Compound, Symmetry, System, Functional, Result
HfWO₄, "I4̄m2, #119", -, r²SCAN+rVV10, density of states within about 0.2 eV of the Fermi level 0.440 states/eV per atom
Nb₃MoAs₆, "Cm, #8", at 6 GPa, DFT (PBEsol), density of states within about 0.2 eV of the Fermi level 0.322 states/eV per atom
CoAl₈, "I4/mmm, #139", -, DFT (r2SCAN), density of states within about 0.2 eV of the Fermi level 0.517 states/eV per atom
YAu₄Ag₂, "I4/mmm, #139", -2% biaxial strain in the (001) plane, DFT (r2SCAN), "density of states within about 0.2 eV of the Fermi level 0.451 states/eV per atom; energy relative to the unstrained cell 8.422 meV/atom; mean in-plane stress, positive in tension -3.821 GPa"
Zr4VC4, I4/m, -, DFT (PBEsol), density of states within about 0.2 eV of the Fermi level 0.479 states/eV per atom; spin polarisation near the Fermi level 10.78 %; shear modulus (Hill average) 134.7 GPa; Young's modulus (Hill average) 328.7 GPa; elastic constant C11 379.4 GPa; elastic constant C12 102.6 GPa
V₂GaSi, "P6₃/mmc, #194", -, DFT (PBEsol), density of states within about 0.2 eV of the Fermi level 0.861 states/eV per atom
Si2CGe, Pmc21, -, DFT (PBEsol), density of states within about 0.2 eV of the Fermi level 0.091 states/eV per atom
YRh₂GaSi, "P4/nmm, #129", -, DFT (r2SCAN), density of states within about 0.2 eV of the Fermi level 0.608 states/eV per atom; shear modulus (Hill average) 44.00 GPa; Young's modulus (Hill average) 120.7 GPa; elastic constant C11 195.9 GPa; elastic constant C12 136.3 GPa; elastic constant C13 135.8 GPa
LaNi4Ge, Cmmm, -, SOGGA, density of states within about 0.2 eV of the Fermi level 0.662 states/eV per atom
ScPtCuGa, "F4̄3m, #216", -, DFT (r2SCAN), density of states within about 0.2 eV of the Fermi level 0.452 states/eV per atom; mean Fermi velocity 5.922 10⁵ m/s
MoRh₆Sn, "P4/mmm, #123", -2% biaxial strain in the (001) plane, DFT (PBEsol), "density of states within about 0.2 eV of the Fermi level 0.616 states/eV per atom; energy relative to the unstrained cell 15.99 meV/atom; mean in-plane stress, positive in tension -9.166 GPa"
TaCo, "Immm, #71", -, DFT (PBEsol), density of states within about 0.2 eV of the Fermi level 0.830 states/eV per atom; shear modulus (Hill average) 78.21 GPa; Young's modulus (Hill average) 212.4 GPa; energy relative to the Pnma structure 54.36 meV/atom; Poisson's ratio (Hill average) 0.358; longitudinal speed of sound in a polycrystal 4.979 km/s
V₄W₄Sn, "Imm2, #44", at 4 GPa, DFT (PBEsol), density of states within about 0.2 eV of the Fermi level 0.942 states/eV per atom
MnCo₂PdNi₄, "Pmmm, #47", -, DFT (r2SCAN), density of states within about 0.2 eV of the Fermi level 0.947 states/eV per atom; spin polarisation near the Fermi level -71.63 %; largest spin moment on one atom 3.467 μB
AsSb₂Te₄, "R3̄m, #166", -, hybrid DFT (HSE06), density of states within about 0.2 eV of the Fermi level 0.437 states/eV per atom
HfV₃Pb₂C₂, "P3m1, #156", -, DFT (PBEsol), density of states within about 0.2 eV of the Fermi level 0.619 states/eV per atom